Crystal; Space group; Theory; Remark; Enthalpy of mixing ΔH_mix from the Fm-3m end members CdO and HgO [meV/atom]
cubic ordered Cd0.25Hg0.75O; No. 221; r2SCAN+SOC; doubtful: it includes the strain energy of another functional's geometry; 5.934